Relaxed structures from a DFT study of Hf on Al's site next to Li on Al's site in AlN (P63mc)

They can include metastable forms and reference structures, such as a clean host or a free molecule. Learned potentials proposed many of the starting structures, and made any amorphous part.

A periodic cell (Al148HfLiN150, charge +1, net moment 2 μB), relaxed in HSE06:
300
Lattice="15.5237 0 0 -7.7618 13.4439 0 0 0 14.9044" pbc="T T T"
Al 6.192 1.803 0.002
Al 9.245 1.837 0.038
Al 12.485 1.829 0.026
Al -1.541 4.491 -0.001
Al 7.754 4.489 0
Al 10.867 4.487 0
Al -0.003 7.156 -0.001
Al 1.554 9.784 0.026
Al -1.557 9.856 0
Al -3.115 12.551 0
Al -0.073 12.585 0.038
N 4.648 9.692 1.846
N 6.349 12.639 1.846
N 0.024 1.823 1.892
N 3.109 1.797 1.895
N 6.201 1.798 1.898
N 9.276 1.832 1.911
N 12.42 1.791 1.908
N -1.553 4.483 1.897
N 1.554 4.48 1.893
N 4.656 4.475 1.895
N 7.757 4.483 1.896
N 10.864 4.483 1.899
N 3.091 7.134 1.892
N 6.22 7.136 1.893
N -3.105 7.17 1.895
N -0.002 7.169 1.897
N 9.314 7.169 1.896
N -4.657 9.86 1.896
N -1.555 9.86 1.899
N 1.554 9.859 1.908
N 7.755 9.863 1.892
N -6.175 12.556 1.893
N -3.109 12.551 1.896
N -0.053 12.562 1.911
N 2.932 12.647 1.891
Hf 4.621 11.672 2.3
Al 1.564 0.903 2.483
Al 4.653 0.898 2.486
Al 7.74 0.909 2.506
Al 10.819 0.95 2.492
Al 14.012 0.956 2.494
Al 0.008 3.601 2.487
Al 3.104 3.585 2.483
Al 6.205 3.588 2.486
Al 9.304 3.612 2.5
Al 12.418 3.598 2.493
Al -1.557 6.276 2.486
Al 1.542 6.259 2.487
Al 4.657 6.26 2.483
Al 7.769 6.265 2.488
Al 10.867 6.278 2.484
Al 3.074 8.898 2.494
Al 6.238 8.906 2.482
Al -3.108 8.96 2.484
Al -0.012 8.957 2.493
Al 9.317 8.961 2.48
Al -4.646 11.65 2.488
Al -1.581 11.647 2.5
Al 1.482 11.666 2.492
Al 7.825 11.655 2.482
N 1.551 0.898 4.381
N 4.655 0.897 4.383
N 7.757 0.899 4.397
N 10.859 0.914 4.391
N 13.972 0.902 4.384
N -0.001 3.589 4.383
N 3.103 3.586 4.381
N 6.208 3.587 4.383
N 9.311 3.594 4.392
N 12.418 3.589 4.386
N -1.555 6.275 4.381
N 1.549 6.273 4.383
N 4.655 6.275 4.381
N 7.762 6.275 4.384
N 10.866 6.276 4.38
N -3.107 8.962 4.38
N -0.004 8.962 4.386
N 3.1 8.959 4.384
N 6.208 8.961 4.376
N 9.311 8.964 4.378
N 1.534 11.649 4.391
N -4.658 11.651 4.384
N -1.561 11.65 4.392
N 4.651 11.655 4.388
N 7.763 11.653 4.376
Al 0.006 1.799 4.975
Al 3.104 1.795 4.969
Al 6.201 1.797 4.975
Al 9.306 1.804 4.983
Al 12.417 1.8 4.977
Al -1.552 4.485 4.971
Al 1.552 4.481 4.972
Al 4.654 4.481 4.969
Al 7.756 4.486 4.976
Al 10.865 4.488 4.974
Al -3.107 7.171 4.969
Al -0.003 7.168 4.971
Al 3.102 7.162 4.975
Al 6.209 7.165 4.972
Al 9.314 7.172 4.969
Al 4.656 9.841 4.98
Al -4.659 9.858 4.969
Al -1.559 9.857 4.974
Al 1.545 9.857 4.977
Al 7.762 9.859 4.969
Al -0.014 12.549 4.983
Al -6.206 12.551 4.972
Al -3.111 12.55 4.976
Al 3.078 12.563 4.973
Al 6.225 12.558 4.98
N -0.001 1.793 6.868
N 3.103 1.794 6.865
N 6.205 1.795 6.868
N 9.313 1.795 6.878
N 12.418 1.792 6.874
N -1.553 4.483 6.866
N 1.552 4.482 6.867
N 4.655 4.482 6.865
N 7.759 4.483 6.869
N 10.866 4.484 6.868
N -3.106 7.171 6.865
N -0.001 7.17 6.866
N 3.104 7.171 6.868
N 6.208 7.173 6.867
N 9.313 7.172 6.864
N -4.659 9.859 6.864
N -1.555 9.858 6.868
N 1.553 9.86 6.874
N 4.656 9.86 6.867
N 7.759 9.861 6.865
N -6.213 12.548 6.867
N -3.108 12.549 6.869
N -0.003 12.548 6.878
N 3.101 12.55 6.868
N 6.208 12.548 6.867
Al 1.553 0.897 7.453
Al 4.654 0.898 7.454
Al 7.755 0.9 7.452
Al 10.865 0.897 7.46
Al 13.974 0.897 7.458
Al 0 3.587 7.453
Al 3.104 3.586 7.452
Al 6.206 3.587 7.454
Al 9.313 3.592 7.453
Al 12.419 3.59 7.451
Al -1.554 6.275 7.452
Al 1.55 6.273 7.453
Al 4.657 6.273 7.453
Al 7.762 6.276 7.452
Al 10.866 6.277 7.453
Al -3.108 8.962 7.453
Al -0.004 8.96 7.451
Al 3.105 8.96 7.458
Al 6.209 8.963 7.458
Al 9.313 8.963 7.451
Al -1.559 11.649 7.453
Al -4.659 11.65 7.452
Al 1.551 11.652 7.46
Al 4.655 11.652 7.456
Al 7.761 11.651 7.458
N 1.554 0.897 9.347
N 4.656 0.897 9.35
N 7.757 0.899 9.347
N 0 3.586 9.348
N 3.105 3.585 9.348
N 6.209 3.586 9.35
N 9.315 3.589 9.349
N 12.419 3.589 9.347
N -1.553 6.274 9.349
N 1.552 6.274 9.348
N 4.657 6.272 9.347
N 7.763 6.275 9.348
N 10.867 6.275 9.349
N -3.106 8.962 9.349
N -0.003 8.96 9.347
N 9.314 8.963 9.347
N -4.658 11.65 9.348
N -1.556 11.649 9.349
N 10.867 0.891 9.366
N 13.975 0.892 9.354
N 3.11 8.962 9.354
N 6.207 8.965 9.355
N 1.557 11.653 9.366
N 4.658 11.651 9.356
N 7.759 11.652 9.355
Al 0.005 1.794 9.932
Al 3.105 1.794 9.934
Al 6.205 1.795 9.934
Al 9.306 1.798 9.921
Al 12.427 1.8 9.921
Al -1.551 4.483 9.932
Al 1.553 4.481 9.932
Al 4.656 4.481 9.934
Al 7.76 4.484 9.932
Al 10.867 4.485 9.933
Al -3.105 7.17 9.935
Al -0.001 7.168 9.932
Al 3.106 7.165 9.932
Al 6.209 7.167 9.931
Al 9.315 7.171 9.933
Al 1.55 9.848 9.921
Al -4.658 9.858 9.933
Al -1.555 9.857 9.933
Al 7.765 9.857 9.934
Al -6.207 12.549 9.931
Al -3.108 12.548 9.932
Al 3.115 12.542 9.947
Al -0.009 12.552 9.921
Al 4.659 9.861 9.951
Al 6.208 12.545 9.951
N 0.007 1.796 11.828
N 3.107 1.793 11.831
N 6.208 1.793 11.833
N 9.305 1.796 11.819
N 12.428 1.8 11.817
N -1.55 4.482 11.83
N 1.554 4.48 11.829
N 4.657 4.479 11.831
N 7.761 4.48 11.829
N 10.868 4.48 11.833
N -3.104 7.17 11.833
N 0 7.168 11.83
N 3.105 7.163 11.828
N 6.211 7.162 11.826
N 9.316 7.169 11.831
N 1.55 9.848 11.817
N -4.655 9.858 11.831
N -1.551 9.859 11.833
N 7.768 9.856 11.829
N -3.104 12.549 11.829
N -6.202 12.55 11.826
N -0.008 12.554 11.819
N 4.658 9.86 11.855
N 3.115 12.541 11.88
N 6.209 12.546 11.855
Al 10.869 0.911 12.343
Al 1.541 11.642 12.343
Al 1.557 0.896 12.413
Al 4.655 0.896 12.415
Al 7.757 0.899 12.411
Al 13.98 0.906 12.404
Al 0.003 3.588 12.413
Al 3.105 3.585 12.415
Al 6.209 3.586 12.415
Al 9.312 3.59 12.409
Al 12.422 3.591 12.412
Al -1.553 6.274 12.414
Al 1.552 6.27 12.413
Al 4.659 6.269 12.413
Al 7.765 6.272 12.412
Al 10.868 6.274 12.417
Al -3.105 8.961 12.417
Al -0.004 8.956 12.412
Al 3.101 8.951 12.404
Al 6.222 8.951 12.409
Al 9.319 8.96 12.417
Al -4.654 11.65 12.412
Al 7.778 11.647 12.409
Al -1.557 11.651 12.409
Al 4.675 11.641 12.506
N 10.86 1.146 14.244
N 1.333 11.532 14.244
N 1.561 0.897 14.313
N 4.657 0.896 14.315
N 7.753 0.901 14.318
N 13.988 0.916 14.301
N 0.003 3.591 14.312
N 3.106 3.585 14.314
N 6.21 3.586 14.315
N 9.31 3.598 14.31
N 12.425 3.598 14.315
N -1.554 6.275 14.314
N 1.549 6.269 14.312
N 4.661 6.266 14.313
N 7.772 6.266 14.31
N 10.869 6.273 14.316
N 3.096 8.939 14.301
N 6.241 8.923 14.301
N -3.102 8.961 14.316
N -0.008 8.951 14.315
N 9.323 8.958 14.316
N -4.645 11.647 14.31
N -1.565 11.649 14.31
N 7.812 11.644 14.301
N 4.756 11.594 14.401
Al 4.678 9.795 14.839
Li 3.126 12.536 14.825
Al 6.275 12.561 14.839
Al 0.022 1.804 14.897
Al 3.107 1.796 14.902
Al 1.556 4.479 14.9
Al 4.656 4.477 14.902
Al 3.106 7.146 14.897
Al 6.22 7.147 14.898
Al -3.105 7.17 14.901
Al 9.317 7.168 14.9
Al -4.654 9.857 14.9
Al 7.77 9.854 14.889
Al -6.184 12.55 14.898

A periodic cell (Al148HfLiN150, net moment 1 μB), relaxed in HSE06:
300
Lattice="15.5237 0 0 -7.7618 13.4439 0 0 0 14.9044" pbc="T T T"
Al 6.207 1.804 0
Al -1.548 4.486 -0.001
Al 4.656 4.476 -0.001
Al 7.76 4.484 -0.001
Al -0.002 7.158 0
Al 1.561 9.791 0.028
Al -1.552 9.86 0.001
Al -3.11 12.553 -0.001
Al -0.056 12.595 0.031
N 4.647 9.672 1.85
N 6.357 12.645 1.846
N 0.027 1.825 1.892
N 3.11 1.796 1.896
N 6.202 1.797 1.899
N 9.28 1.829 1.899
N 12.42 1.795 1.901
N -1.549 4.486 1.9
N 1.555 4.48 1.896
N 4.655 4.474 1.897
N 7.755 4.484 1.899
N 10.865 4.486 1.896
N 3.089 7.128 1.895
N 6.221 7.131 1.896
N -3.105 7.172 1.897
N -0.002 7.168 1.899
N 9.313 7.171 1.897
N 1.552 9.85 1.912
N -4.657 9.86 1.897
N -1.554 9.86 1.9
N 7.753 9.863 1.895
N -6.171 12.556 1.894
N -3.107 12.551 1.897
N -0.047 12.557 1.909
N 2.948 12.615 1.963
Hf 4.634 11.658 2.297
Al 1.562 0.905 2.481
Al 4.657 0.899 2.484
Al 7.754 0.911 2.491
Al 10.823 0.943 2.469
Al 14.003 0.962 2.48
Al 0.006 3.601 2.486
Al 3.105 3.584 2.484
Al 6.208 3.585 2.484
Al 9.306 3.601 2.484
Al 12.417 3.591 2.478
Al -1.557 6.274 2.485
Al 1.541 6.257 2.489
Al 4.657 6.258 2.484
Al 7.771 6.261 2.488
Al 10.867 6.275 2.481
Al 3.072 8.893 2.497
Al 6.237 8.901 2.484
Al -3.108 8.96 2.484
Al -0.012 8.955 2.493
Al 9.317 8.961 2.48
Al -1.575 11.65 2.496
Al -4.643 11.651 2.488
Al 1.485 11.657 2.503
Al 7.824 11.659 2.48
N 1.551 0.897 4.381
N 4.654 0.896 4.383
N 7.757 0.897 4.389
N 10.86 0.915 4.384
N 13.974 0.902 4.377
N -0.001 3.589 4.384
N 3.103 3.586 4.382
N 6.208 3.586 4.383
N 9.311 3.594 4.384
N 12.419 3.59 4.379
N -1.555 6.275 4.382
N 1.548 6.271 4.386
N 4.655 6.273 4.383
N 7.762 6.275 4.386
N 10.866 6.277 4.38
N -3.108 8.962 4.382
N -0.005 8.959 4.388
N 3.099 8.955 4.388
N 6.21 8.957 4.378
N 9.312 8.964 4.379
N -1.563 11.649 4.391
N 1.525 11.64 4.402
N 4.661 11.645 4.393
N -4.658 11.651 4.385
N 7.766 11.652 4.376
Al 0.002 1.797 4.971
Al 3.104 1.794 4.968
Al 6.206 1.795 4.97
Al 9.309 1.802 4.971
Al 12.415 1.799 4.965
Al -1.555 4.483 4.968
Al 1.551 4.479 4.973
Al 4.656 4.479 4.969
Al 7.76 4.482 4.971
Al 10.865 4.484 4.966
Al -3.107 7.17 4.969
Al -0.005 7.166 4.973
Al 3.102 7.16 4.977
Al 6.21 7.163 4.974
Al 9.315 7.171 4.968
Al 4.657 9.839 4.981
Al -4.659 9.858 4.969
Al -1.558 9.857 4.974
Al 1.544 9.854 4.982
Al 7.762 9.859 4.969
Al -6.206 12.551 4.972
Al -3.11 12.55 4.975
Al -0.014 12.55 4.982
Al 3.08 12.561 4.951
Al 6.225 12.559 4.976
N -0.001 1.793 6.866
N 3.103 1.793 6.865
N 6.205 1.794 6.865
N 9.312 1.795 6.867
N 12.42 1.792 6.864
N -1.553 4.482 6.864
N 1.552 4.481 6.868
N 4.655 4.481 6.865
N 7.759 4.483 6.867
N 10.866 4.483 6.862
N -3.106 7.171 6.866
N -0.002 7.169 6.868
N 3.104 7.169 6.871
N 6.208 7.172 6.869
N 9.314 7.172 6.865
N -4.659 9.859 6.866
N -1.555 9.858 6.868
N 1.552 9.856 6.878
N 4.657 9.857 6.869
N 7.759 9.86 6.867
N -6.212 12.547 6.868
N -3.108 12.549 6.869
N -0.005 12.548 6.876
N 3.102 12.548 6.854
N 6.21 12.548 6.865
Al 10.865 0.896 7.449
Al 12.417 3.586 7.45
Al 1.551 0.898 7.453
Al 4.655 0.898 7.454
Al 7.759 0.901 7.451
Al 13.97 0.897 7.457
Al -0.003 3.586 7.452
Al 3.104 3.584 7.453
Al 6.208 3.586 7.453
Al 9.314 3.587 7.451
Al -1.555 6.273 7.453
Al 1.55 6.272 7.455
Al 4.657 6.271 7.454
Al 7.763 6.274 7.453
Al 10.866 6.273 7.453
Al -3.107 8.961 7.454
Al -0.004 8.96 7.454
Al 3.106 8.96 7.461
Al 6.209 8.963 7.461
Al 9.313 8.963 7.453
Al -4.659 11.651 7.454
Al -1.557 11.65 7.454
Al 1.554 11.655 7.455
Al 4.653 11.655 7.452
Al 7.759 11.653 7.46
N 1.553 0.897 9.347
N 4.656 0.897 9.349
N 7.759 0.9 9.343
N 10.867 0.892 9.346
N -0.001 3.585 9.347
N 3.104 3.585 9.349
N 6.209 3.586 9.348
N 9.315 3.587 9.344
N 12.418 3.587 9.343
N -1.554 6.274 9.349
N 1.551 6.274 9.35
N 4.657 6.272 9.348
N 7.763 6.274 9.347
N 10.866 6.274 9.349
N -0.003 8.961 9.349
N 9.314 8.963 9.348
N -1.556 11.649 9.349
N -4.658 11.651 9.349
N 4.657 11.652 9.35
N 13.972 0.892 9.352
N -3.106 8.962 9.351
N 3.111 8.962 9.356
N 6.207 8.965 9.357
N 1.558 11.655 9.358
N 7.758 11.653 9.356
Al 0 1.793 9.934
Al 3.104 1.793 9.936
Al 6.209 1.794 9.936
Al 9.315 1.793 9.933
Al 12.417 1.794 9.934
Al -1.555 4.48 9.935
Al 1.551 4.48 9.934
Al 4.657 4.479 9.935
Al 7.764 4.48 9.934
Al 10.867 4.48 9.937
Al -3.106 7.169 9.937
Al -0.002 7.168 9.935
Al 3.106 7.166 9.934
Al 6.21 7.167 9.934
Al 9.315 7.169 9.936
Al -4.658 9.858 9.936
Al -1.554 9.858 9.936
Al 1.552 9.854 9.923
Al 7.763 9.858 9.937
Al -6.209 12.55 9.934
Al -3.106 12.549 9.934
Al -0.005 12.554 9.921
Al 4.658 9.867 9.955
Al 6.203 12.546 9.955
Al 3.116 12.552 9.956
N 0.006 1.795 11.828
N 3.106 1.793 11.832
N 6.207 1.794 11.832
N 9.306 1.795 11.817
N 12.424 1.799 11.817
N -1.552 4.483 11.83
N 1.553 4.48 11.83
N 4.657 4.479 11.831
N 7.761 4.481 11.828
N 10.867 4.481 11.833
N -3.104 7.171 11.834
N 0 7.169 11.832
N 3.105 7.163 11.829
N 6.211 7.163 11.827
N 9.316 7.17 11.832
N -4.655 9.859 11.833
N -1.551 9.86 11.835
N 1.55 9.851 11.817
N 7.768 9.856 11.831
N -3.103 12.55 11.83
N -6.203 12.551 11.827
N -0.006 12.555 11.816
N 4.657 9.863 11.858
N 3.117 12.546 11.865
N 6.206 12.545 11.857
Al 1.552 11.654 12.349
Al 1.553 0.898 12.417
Al 4.658 0.898 12.418
Al 7.766 0.903 12.416
Al 13.968 0.909 12.411
Al -0.001 3.587 12.415
Al 3.105 3.585 12.417
Al 6.212 3.586 12.417
Al 9.314 3.581 12.423
Al 12.419 3.582 12.425
Al -1.553 6.272 12.418
Al 1.551 6.27 12.415
Al 4.659 6.27 12.416
Al 7.765 6.269 12.416
Al 10.867 6.271 12.421
Al -3.103 8.962 12.42
Al 0 8.961 12.415
Al 3.1 8.954 12.406
Al 6.219 8.953 12.412
Al 9.318 8.96 12.42
Al 7.772 11.65 12.412
Al -4.654 11.652 12.415
Al -1.551 11.655 12.412
Al 10.865 0.916 12.456
Al 4.66 11.652 12.521
N 1.335 11.527 14.241
N 1.558 0.9 14.316
N 4.658 0.899 14.318
N 7.755 0.909 14.316
N 13.982 0.921 14.302
N 10.857 1.031 14.282
N 0.005 3.594 14.312
N 3.105 3.585 14.315
N 6.206 3.589 14.315
N 9.299 3.612 14.315
N 12.434 3.609 14.32
N -1.551 6.279 14.316
N 1.549 6.268 14.313
N 4.659 6.265 14.316
N 7.769 6.268 14.312
N 10.869 6.278 14.318
N 3.096 8.934 14.303
N 6.242 8.918 14.303
N -3.101 8.964 14.319
N -0.004 8.953 14.318
N 9.323 8.96 14.319
N -4.644 11.65 14.312
N 7.812 11.646 14.304
N -1.561 11.652 14.313
N 4.762 11.58 14.416
Al 4.678 9.791 14.843
Al 6.268 12.57 14.838
Al 0.005 1.805 14.896
Al 3.107 1.796 14.903
Al 9.33 1.807 14.895
Al 12.398 1.796 14.888
Al 1.553 4.478 14.901
Al 10.866 4.478 14.896
Al 3.105 7.145 14.9
Al 6.221 7.145 14.9
Al -3.105 7.17 14.901
Al 9.316 7.166 14.9
Al -4.653 9.859 14.901
Al 7.767 9.857 14.89
Al -6.186 12.553 14.899
Li 3.17 12.662 14.875

A periodic cell (Al148HfLiN150, charge -1), relaxed in HSE06:
300
Lattice="15.5237 0 0 -7.7618 13.4439 0 0 0 14.9044" pbc="T T T"
Al -0.007 1.789 -0.001
Al 3.099 1.795 0
Al -1.551 4.479 0
Al 1.552 4.475 0
Al 4.655 4.48 -0.001
Al 7.757 4.486 0.001
Al 6.211 7.164 0.001
Al -6.211 12.55 0
N 1.566 9.665 1.848
N -0.162 12.657 1.848
N 0.008 1.797 1.9
N 3.098 1.797 1.899
N 6.178 1.83 1.896
N 9.305 1.802 1.906
N 12.45 1.831 1.9
N -1.546 4.484 1.901
N 1.553 4.474 1.899
N 4.653 4.479 1.898
N 7.757 4.488 1.904
N 10.868 4.487 1.899
N -0.012 7.13 1.897
N 3.121 7.125 1.896
N -3.103 7.171 1.9
N 6.212 7.163 1.904
N 9.315 7.171 1.899
N 4.661 9.847 1.906
N -4.655 9.86 1.9
N -1.542 9.865 1.896
N 7.767 9.858 1.899
N -6.204 12.552 1.901
N -3.146 12.558 1.897
N 6.258 12.556 1.9
N 3.246 12.629 2.016
Hf 1.571 11.663 2.263
Al 1.55 0.898 2.483
Al 4.646 0.906 2.482
Al 13.976 0.899 2.476
Al 7.727 0.966 2.483
Al 10.903 0.951 2.473
Al 0 3.583 2.483
Al 3.103 3.585 2.485
Al 6.202 3.603 2.488
Al 9.314 3.593 2.48
Al 12.427 3.598 2.482
Al -1.56 6.26 2.489
Al 1.555 6.26 2.482
Al 4.669 6.259 2.488
Al 7.765 6.276 2.486
Al 10.866 6.275 2.481
Al -0.022 8.902 2.481
Al 3.148 8.898 2.483
Al -3.105 8.963 2.48
Al 6.216 8.959 2.48
Al 9.315 8.962 2.481
Al -4.673 11.652 2.489
Al -1.616 11.663 2.481
Al 4.722 11.656 2.473
Al 7.777 11.652 2.482
N 1.554 0.897 4.384
N 4.656 0.898 4.384
N 7.757 0.905 4.381
N 10.87 0.927 4.391
N 13.974 0.898 4.383
N 0.001 3.587 4.384
N 3.106 3.586 4.385
N 6.208 3.59 4.388
N 9.313 3.594 4.383
N 12.422 3.596 4.385
N -1.553 6.275 4.387
N 1.553 6.273 4.384
N 4.66 6.271 4.388
N 7.765 6.276 4.385
N 10.868 6.278 4.382
N -3.102 8.964 4.38
N -0.003 8.955 4.378
N 3.109 8.954 4.381
N 6.216 8.957 4.383
N 9.318 8.962 4.382
N 1.538 11.643 4.38
N 4.685 11.639 4.391
N 7.773 11.649 4.385
N -4.657 11.651 4.387
N -1.56 11.653 4.378
Al 3.125 12.56 4.922
Al 0 1.793 4.966
Al 3.103 1.794 4.969
Al 6.206 1.798 4.974
Al 9.317 1.801 4.968
Al 12.424 1.802 4.969
Al -1.551 4.482 4.971
Al 1.552 4.48 4.969
Al 4.657 4.481 4.974
Al 7.763 4.485 4.97
Al 10.868 4.485 4.967
Al -3.105 7.171 4.969
Al 0 7.165 4.973
Al 3.107 7.165 4.974
Al 6.213 7.17 4.97
Al 9.316 7.172 4.969
Al 1.554 9.844 4.97
Al -4.657 9.858 4.969
Al -1.552 9.859 4.969
Al 4.666 9.857 4.968
Al 7.765 9.859 4.967
Al -6.208 12.549 4.971
Al 6.22 12.548 4.969
Al -3.11 12.551 4.973
Al -0.012 12.557 4.97
N 3.105 12.548 6.837
N 0.003 1.794 6.864
N 3.105 1.793 6.866
N 6.209 1.793 6.869
N 9.311 1.794 6.867
N 12.422 1.796 6.866
N -1.551 4.483 6.868
N 1.553 4.482 6.867
N 4.657 4.481 6.87
N 7.762 4.483 6.867
N 10.867 4.484 6.864
N -3.105 7.172 6.867
N 0.001 7.172 6.87
N 3.105 7.169 6.869
N 6.211 7.169 6.867
N 9.315 7.171 6.867
N -4.656 9.858 6.867
N -1.549 9.861 6.868
N 1.553 9.858 6.863
N 4.657 9.855 6.867
N 7.764 9.858 6.864
N -6.207 12.549 6.868
N -3.103 12.548 6.87
N -0.001 12.549 6.862
N 6.214 12.549 6.866
Al 10.868 0.891 7.445
Al 1.56 11.656 7.448
Al 4.653 11.656 7.445
Al 1.551 0.897 7.454
Al 4.656 0.898 7.455
Al 7.763 0.896 7.458
Al 13.972 0.897 7.451
Al 0 3.584 7.454
Al 3.104 3.585 7.455
Al 6.211 3.587 7.455
Al 9.315 3.585 7.453
Al 12.418 3.585 7.453
Al -1.553 6.274 7.455
Al 1.553 6.273 7.455
Al 4.659 6.275 7.455
Al 7.763 6.275 7.455
Al 10.867 6.274 7.455
Al -3.104 8.963 7.454
Al 0.004 8.965 7.461
Al 3.105 8.964 7.458
Al 6.21 8.964 7.453
Al 9.314 8.963 7.455
Al -4.657 11.651 7.455
Al -1.548 11.654 7.461
Al 7.761 11.651 7.453
N 1.552 0.897 9.349
N 4.655 0.897 9.349
N 10.866 0.889 9.342
N 13.973 0.898 9.341
N 0 3.585 9.349
N 6.21 3.586 9.349
N 9.315 3.586 9.346
N 12.417 3.586 9.346
N -1.553 6.274 9.35
N 1.552 6.272 9.349
N 4.658 6.274 9.349
N 6.21 8.963 9.346
N 7.762 11.65 9.346
N -4.658 11.651 9.349
N 1.554 11.653 9.346
N 4.65 11.655 9.342
N 7.76 0.891 9.353
N 3.104 3.585 9.35
N 7.762 6.274 9.35
N 10.866 6.274 9.351
N -3.105 8.963 9.35
N 0.004 8.966 9.358
N 3.099 8.964 9.353
N 9.314 8.963 9.351
N -1.548 11.654 9.358
Al -0.004 1.79 9.939
Al 3.102 1.792 9.938
Al 6.21 1.792 9.937
Al 9.319 1.79 9.936
Al 12.417 1.788 9.936
Al -1.555 4.478 9.938
Al 1.55 4.48 9.938
Al 4.657 4.482 9.936
Al 7.765 4.48 9.939
Al 10.866 4.478 9.941
Al -3.106 7.169 9.939
Al 0.001 7.169 9.937
Al 3.104 7.171 9.937
Al 6.21 7.173 9.939
Al 9.314 7.17 9.94
Al -4.659 9.859 9.939
Al -1.552 9.859 9.94
Al 4.657 9.865 9.936
Al 7.758 9.861 9.941
Al -6.214 12.547 9.937
Al -3.106 12.549 9.936
Al 6.204 12.549 9.936
Al 1.555 9.872 9.96
Al 0.012 12.544 9.96
Al 3.101 12.546 9.97
N 0.001 1.793 11.833
N 3.102 1.793 11.834
N 6.202 1.796 11.829
N 9.309 1.798 11.817
N 12.425 1.793 11.818
N -1.553 4.479 11.83
N 1.551 4.479 11.834
N 4.655 4.48 11.831
N 7.761 4.483 11.832
N 10.866 4.48 11.836
N -3.107 7.169 11.835
N -0.001 7.163 11.829
N 3.104 7.163 11.829
N 6.21 7.169 11.832
N 9.314 7.17 11.836
N -4.659 9.858 11.835
N -1.558 9.856 11.833
N 4.659 9.852 11.817
N 7.76 9.859 11.836
N -6.212 12.549 11.83
N -3.112 12.55 11.828
N 6.213 12.553 11.818
N 1.552 9.865 11.862
N 0.005 12.545 11.862
N 3.095 12.542 11.863
Al 1.547 0.895 12.421
Al 4.655 0.898 12.419
Al 7.766 0.908 12.413
Al 13.964 0.892 12.424
Al -0.004 3.582 12.421
Al 3.103 3.585 12.42
Al 6.21 3.587 12.418
Al 9.314 3.578 12.43
Al 12.418 3.574 12.428
Al -1.555 6.268 12.419
Al 1.552 6.272 12.42
Al 4.659 6.273 12.418
Al 7.76 6.273 12.423
Al 10.865 6.269 12.425
Al -3.109 8.961 12.424
Al -0.005 8.956 12.416
Al 3.117 8.961 12.414
Al 6.203 8.967 12.43
Al 9.309 8.964 12.425
Al -4.664 11.653 12.419
Al -1.561 11.65 12.416
Al 7.751 11.656 12.428
Al 10.868 0.902 12.468
Al 1.563 11.658 12.54
Al 4.662 11.65 12.468
N 1.554 0.9 14.319
N 4.65 0.902 14.319
N 7.745 0.925 14.303
N 13.978 0.901 14.318
N 10.865 1.036 14.289
N 0.003 3.585 14.319
N 3.104 3.585 14.317
N 6.202 3.594 14.314
N 9.295 3.61 14.324
N 12.434 3.608 14.319
N -1.558 6.266 14.315
N 1.553 6.265 14.319
N 4.661 6.264 14.314
N 7.761 6.274 14.32
N 10.865 6.275 14.321
N -0.031 8.917 14.305
N 3.121 8.933 14.303
N 6.221 8.934 14.324
N -3.111 8.959 14.322
N 9.314 8.961 14.321
N -1.608 11.647 14.305
N 4.778 11.581 14.289
N -4.667 11.651 14.315
N 7.789 11.654 14.319
N 1.429 11.581 14.437
Al 1.543 9.79 14.84
Al -0.064 12.575 14.84
Li 3.176 12.589 14.847
Al 6.201 1.807 14.899
Al 9.335 1.791 14.891
Al 12.402 1.79 14.893
Al 10.867 4.473 14.898
Al -0.009 7.145 14.901
Al -3.106 7.165 14.901
Al 3.113 7.157 14.899
Al 9.312 7.169 14.902
Al -4.662 9.86 14.901
Al -1.553 9.859 14.891
Al 4.666 9.878 14.892
Al 7.754 9.864 14.898
Al 6.199 12.534 14.893
Al -3.131 12.553 14.901
